Compound, Symmetry, System, Theory, Remark, Result
Al2Ga3Sc3N8, "Cmm2, No. 35", -, SOGGA, -, calculated widest gap near the Fermi level 2.389 eV; calculated gap between filled and empty levels 2.389 eV
rock-salt YN, Fm-3m, "Pt substituting for Y, 1 in 16", r2SCAN, -, lattice constant a 4.865 Å; mean distance from the doped site to its 6 nearest neighbours 2.469 Å; change in volume per atom -1.853 %
Pb2NaRbAs2(11-20) surface, "P3m1, No. 156", 10.7 Å film, PBEsol, -, surface energy 0.41 J/m²
Ni2Ce, "Fd-3m, No. 227", -, r²SCAN+SOC, -, density of states within about 0.4 eV of the Fermi level 1.959 states/eV per atom
Cu2SbTe3(010) surface, "Cc, No. 9", 7.3 Å film, mBEEF, -, work function 5.29 eV
Ca2Mg9La, C2/m, "Cu substituting for Mg (site 3 of 3), 1 in 27", MACE-MPA-0 (machine-learned potential), -, substitution energy 0.10 eV
MnPtSe4, C2/m, -, HSE06, not the ground state, largest spin moment on one atom 3.801 μB
orthorhombic perovskite scandium aluminate, -, "arsenic substitutional on oxygen (site 1 of 2), 1 in 24", SOGGA11, -, net spin moment of the cell 1 μB; largest spin moment on one atom 0.295 μB
Ag4Lu(100) surface, "I4/m, No. 87", 9.9 Å film, PBEsol, -, work function 4.19 eV
Sb3As, "R-3m, No. 166", -, MACE-MPA-0 (machine-learned potential), -, volume 30.0 Å³ per atom
Mg5CdS6, C2/m, "(010) surface, 16.6 Å film", LDA, -, calculated band gap 1.29 eV
A15 Mo3Al, Pm-3n, "Ti substituting for Mo, 1 in 24", r2SCAN, -, density of states within about 0.4 eV of the Fermi level 0.409 states/eV per atom